Simulation summary

(11-20) Ba2BiSbO6 surface in No. 148, a half layer of O termination above O, from the bulk band edges
functional: r2SCAN
electron affinity: 2.8 eV

(100) triclinic CaGe2O5 surface, O termination above Ca
functional: r2SCAN
E − E_VBM of occupied surface states: 0.66 eV
scalar surface stress ½ Tr f (positive if tensile): 2.0 N/m

Ga2SnTe in I-42d, (110) surface, ending in half a plane of Ga2SnTe over Ga2SnTe and Ga2SnTe
functional: r2SCAN+rVV10
scalar surface stress ½ Tr f (positive if tensile): 1.6 N/m

(10-11) Hf2CN surface in No. 166, Hf termination above C
functional: r2SCAN
work function φ: 3.3 eV

YAsS in No. 62
functional: r2SCAN
V/N: 21 Å³ per atom

(10-12) ScTiSbO6 surface in No. 163, 2 O termination above 2 O and TiSb, from the bulk band edges
functional: HSE06
electron affinity: 4.1 eV

YCo in R-3m
functional: r2SCAN+rVV10
formation enthalpy: -0.1 eV/atom

La3Au3Bi4 in No. 220, antisite La on the Au sublattice (LaAu), in the growth that favours it most
functional: r2SCAN+rVV10 with HSE06 band edges
energy of defect formation with the Fermi level at the gap centre: 4.24 eV